DFT results

trigonal Cu$_{9}$Li$_{2}$Pd (P$\bar{3}$m1) by PBEsol => mean atomic volume 11.7 Å³/atom
AlSeCl₇ (P1, triclinic), at p = 8 GPa by HSE06+D3(BJ) => calculated min. direct gap 4.124 eV
rhombohedral AlRh$_{3}$Sr$_{2}$ (R$\bar{3}$m) by HSE06 => N(E) within ~0.2 eV of E$_{F}$ 0.330 states/eV per atom
monoclinic FO$_{3}$SeTl (P2$_{1}$/m) by r2SCAN => formation enthalpy -1.07 eV atom⁻¹
tetragonal AuCoSr$_{4}$ (P4/mmm) by PBEsol => elastic constant C$_{33}$ 66.89 GPa, elastic constant C$_{44}$ 1.69 GPa, largest local magnetic moment (spin contribution) 0.085 μ_B, Poisson's ratio (Voigt–Reuss–Hill average) 0.362, spin polarization near E$_{F}$ -63.11 %
orthorhombic Ag$_{3}$Pd$_{5}$ (Cmmm), +1.6% uniaxial strain along [010] by EAM (force field) => energy difference ΔE with respect to the unstrained lattice 0.788 meV per atom, uniaxial stress σ (positive in tension) 1.031 GPa
monoclinic AlBa$_{3}$In$_{3}$Pt$_{3}$Zn$_{2}$ (Cm) by SG4 => formation enthalpy -0.53 eV atom⁻¹
orthorhombic AlGa$_{2}$N$_{4}$Y (Pmm2) by PBEsol => static ε$_{r}$ 12.0
trigonal InSbSn (P3m1) by rev-vdW-DF2 => bulk elastic modulus 34 GPa
Hg5S3SeTe (R3m) by HSE06 => calculated electronic band gap 0.00 eV
tetragonal CoNbPdSi$_{2}$ (I$\bar{4}$m2) by WC => N(E) within ~0.2 eV of E$_{F}$ 0.679 states/eV per atom, spin polarization near E$_{F}$ 20.05 %, largest local magnetic moment (spin contribution) 0.307 μ_B
hexagonal BeKSb (P6$_{3}$/mmc) by PBEsol => bulk elastic modulus 33 GPa